Simulation summary

With HISS, we obtain for an O vacancy with added F near the interface of amorphous Al2O3 on amorphous SiO2 (2.1 Å into the amorphous Al2O3 from interface 1) (remark: one site in one model; shallow levels aren't counted; includes a wider rearrangement of the stack) a q(EF = E_VBM), a-Al2O3 of 1 e and a q(EF = E_CBM), a-Al2O3 of -1 e.